First-principles data

decomposition of surface-bound CF₃C(O)₂CHC(O)CF₂O to surface-bound CF₂C(O)CHC(CF₃)(O)O and oxygen adatom on Cu(111) by optB88-vdW//rev-vdW-DF2 (remark: the same calculation in rev-vdW-DF2 missed its lab check) → activation barrier from the adsorbed reactant 1.55 eV
Si2H6 adsorbed on Si-terminated ZrSi2(021) (axes c < a < b) by detailed balance with unit sticking on optB88-vdW//rev-vdW-DF2 (remark: the same calculation in rev-vdW-DF2 missed its lab check on binding energies; a pose with a barely broken bond is lower; some starts fell apart, so it may be short-lived) → log10 of the desorption rate constant in s⁻¹ (200 °C) 11.2, log10 of the desorption rate constant in s⁻¹ (300 °C) 12.0, log10 of the desorption rate constant in s⁻¹ (400 °C) 12.5
RuCl₂(CO)₃(ad) + Al(N(CH₃)₂)3(ad) → RuCl(CO)₃(ad) + Al(N(CH₃)₂)3Cl(ad) on RuAl(100) (Al-terminated) by rev-vdW-DF2 (remark: close to its periodic image, so may depend on the cell's size; further bonds break past the saddle) → Ru-Cl distance in the transition state (breaking bond) 3.13 Å, Al-Cl distance in the transition state (forming bond) 3.80 Å, magnitude of the transition state's imaginary frequency (rigid slab) 33 cm-1, net Bader charge on the adsorbate in the transition state -3.08 e, zero-point correction to the forward barrier 0.00 eV
gas-phase reaction YCp2(nPr) → YCp2 + nPr by a collision-limit estimate on r²SCAN-D4//PBE0-D3(BJ) (remark: not checked against measurements) → log10 of an upper bound on the high-pressure rate constant in s⁻¹ (200 °C) -8.8, log10 of an upper bound on the high-pressure rate constant in s⁻¹ (300 °C) -3.7, log10 of an upper bound on the high-pressure rate constant in s⁻¹ (400 °C) -0.1
a shorted capacitor of tetragonal (P4mm) BaTiO3 (001) between Fe(001) electrodes, 17 cation planes thick, ending in BaO, bcc Fe strained to fit the film, abrupt single-domain model by r²SCAN+rVV10 (remark: not checked against measurements; carriers spilled into the film in r2SCAN+rVV10, so barriers and fields reflect a pinned band edge, not the interface) → out-of-plane zero-field polarization of the structure in the film's middle 24.6 μC/cm²
gas-phase SnCl₂⁺ production via e⁻ + SnCl₂(NH₃) → SnCl₂⁺ + NH₃ + 2e⁻ by ωB97M-V//ωB97X-D3(BJ) (remark: not checked against measurements) → thermochemical threshold energy at 0 K 10.85 eV
free-standing monolayer 2H-WS₂ with C replacing S next to a vacancy of S in the opposite S plane by HSE06 (remark: not checked against measurements) → binding energy (positive if they attract) (between neutral defects) 1.28 eV
HfZrO4 in Pc, interstitial N, an ordered alloy, in its lowest form at each charge by HSE06 (remark: not checked against measurements) → relaxation volume (charge -1, Fermi level at the valence band top) 5.0 Å³, relaxation volume (charge -1, Fermi level at the conduction band bottom) 3.2 Å³, slope of the formation energy with tensile biaxial strain in the (001) plane (charge -1, Fermi level at the valence band top) -43 meV/%, slope of the formation energy with tensile strain under uniaxial stress along [100] (charge -1, Fermi level at the valence band top) -2 meV/%
amorphous Si3N4 with 4.3 NH2 and 4.3 NH per nm², surface Si atom (bonded to 4 N, and to F of the adsorbate; 1.8 Å below the adsorbate-free surface's top heavy atom) beside reacted XeF2 (split into Xe (with no bond to the surface) and 2 × F (on Si)), coverage 0.86 per nm² by r²SCAN ΔSCF on r²SCAN+rVV10 geometries (remark: its lab check passed, but had no case like this; one small patch, and a learned potential made the glass; the surface is metastable, as it has a lower form; other products may be lower) → core-level Si 2p3/2 binding energy (from the vacuum level of the adsorbate-free surface, calibrated to one measured line) 105.55 eV, core-level Si 2p3/2 binding-energy shift (relative to the substrate's own line) 0.32 eV, initial-state part of the Si 2p3/2 shift (relative to the substrate's own line) 0.22 eV, final-state (screening) part of the Si 2p3/2 shift (relative to the substrate's own line) 0.10 eV
near-interfacial V_O defect with one N atom added, a-SiO₂ on a-InGaZnO₄, model #2, 3.2 Å into the amorphous InGaZnO4 from interface 1 by r2SCAN (remark: one site in one model; the same calculation in HSE06 missed its lab check) → transition level above valence band of amorphous InGaZnO4 (+1/-1) 0.34 eV
gas-phase dissociative electron attachment e⁻ + Mg(NEt2)(OH) → Mg(NEt2) + OH⁻ by r²SCAN-D4//ωB97X-D3(BJ) (remark: not checked against measurements) → thermochemical threshold energy at 0 K 2.91 eV
bond cleavage in gaseous GeHCl₂⁻ yielding GeHCl⁻ and a neutral Cl atom by ωB97M-V//ωB97X-D3(BJ) (remark: not checked against measurements) → dissociation energy at 0 K 4.33 eV
In1 P1 in No. 216, periodically ordered alloy containing 1 Ga_In per 8 In lattice sites, neutral In7GaP8 cell of symmetry F-43m, in shear on (111) along [11-2], other stresses relaxed by r2SCAN (remark: on a k-mesh that may miss the band edges) → calculated band gap (from the highest filled to the lowest empty level, so zero if the guest adds carriers, at 38.5% shear strain) 0.00 eV, calculated band gap (from the highest filled to the lowest empty level, so zero if the guest adds carriers, at 42% shear strain) 0.00 eV
Ga1 N1, Pd at the Ga position, net spin 3 μB at charge 0 and 2 μB at charge -1 by r2SCAN (remark: this method missed its lab check) → transition level above valence band (0/-1) 1.66 eV, transition level below conduction band (0/-1) 0.70 eV
atomic hydrogen adsorbed as a layer on Si-terminated tetragonal WSi₂(112), 1.24 nm² cell by r²SCAN+rVV10//rev-vdW-DF2 (remark: not checked against measurements) → mean formation energy per adsorbate (16.9 per nm², against H2(g)) -0.21 eV
a Si dangling bond (backed by three O) near the interface of SiO2 on the polar faces of 4H-SiC, 4.6 Å into the amorphous SiO2 from interface 1, the Si face, (0001), of 4H-SiC against SiO2, total charge 0, reaction: Si-H + HF → Si-F + H2 by HSE06 + transition-state theory with a kT/h prefactor (remark: one path at one site in one model; not checked against measurements) → log10 of the zero-point-corrected forward rate per second (at 125 °C) -6.8, log10 of the zero-point-corrected forward rate per second (at 400 °C) 1.5, log10 of the zero-point-corrected reverse rate per second (at 125 °C) -21.7, log10 of the zero-point-corrected reverse rate per second (at 400 °C) -7.3
porous organosilica glass (SiCOH) with Me/Si = 2/3 (simulation cell: Si₂₇C₁₈O₄₅H₅₄), reaction Si-O + HCl → Si-Cl + H-O of one molecule with one Si-O bond, at one 1.64 Å bond picked for a low transition state, with the attacked Si bonded to 3 O and 1 C, and the leaving O to 2 Si at an angle of 133° to the bond by transition-state theory on r²SCAN+rVV10 (remark: not checked against measurements; the glass is a bond-switching model; rough, as the saddle's unstable mode wasn't resolved; a higher saddle may lie on the way; no tunnelling or back reaction) → log10 of the prefactor in s⁻¹ (including the zero-point term, 900 °C) 11.2
step in which adsorbed Al(C₂H₅)₃ and adsorbed CuCl react to give adsorbed Al(C₂H₅)₃Cl and adsorbed Cu on Al-terminated θ-CuAl₂(001) by optB88-vdW//rev-vdW-DF2 (remark: the same calculation in rev-vdW-DF2 missed its lab check; further bonds break past the saddle) → activation barrier from the separately adsorbed reactants 0.43 eV
Zn/W co-substituted anatase TiO₂ with 1 Zn and 1 W on the Ti sublattice per 8 f.u., lowest arrangement found, stress-free, space group P-42m by r²SCAN+rVV10 (remark: not checked against measurements) → mean bond length of Ti 1.945 Å, shortest bond of Ti 1.866 Å, effective coordination number of Ti 5.9, largest displacement of Ti from its ideal site 0.08 Å, mean bond length of Zn 2.048 Å, shortest bond of Zn 2.022 Å
gas-phase dissociative electron attachment e⁻ + WOF4(OMe2) → WOF3(OMe2) + F⁻ by PBE0-D3(BJ)//ωB97X-D3(BJ) (remark: not checked against measurements) → thermochemical threshold energy at 0 K 1.82 eV
the (11-24)[1-100] symmetric tilt grain boundary in hcp Re by r2SCAN → shortest Re-Re distance 2.49 Å
conversion of adsorbed Ti(NH₃)Br₄ to adsorbed Ti(HBr)(NH₂)Br₃ on the N/Ti-terminated TiN(100) surface by harmonic transition-state theory on r²SCAN+rVV10//rev-vdW-DF2 (remark: the same calculation in rev-vdW-DF2 missed its lab check on barriers; further bonds break past the saddle) → log10 of the forward rate constant in s⁻¹ (200 °C) -3.5, log10 of the forward rate constant in s⁻¹ (300 °C) -0.8, log10 of the forward rate constant in s⁻¹ (400 °C) 1.1
anatase (TiO₂)_8 containing 1 substitutional Sn at Ti positions, stress-free, space group P-42m by r²SCAN+rVV10 (remark: not checked against measurements) → shortest lattice constant 3.792 Å, middle lattice constant 3.792 Å, longest lattice constant 9.702 Å, volume per formula unit 34.88 Å³, largest displacement from an ideal site 0.10 Å
additional Cu atom in F-doped silica glass (SiOF) with 7% F, charge +2, Fermi level at mid-gap, mean over cells' lowest sites by r2SCAN (remark: not checked against measurements; the glass is a bond-switching model) → solution energy (against bulk Cu) 5.25 eV, solution energy (against a free Cu atom) 1.35 eV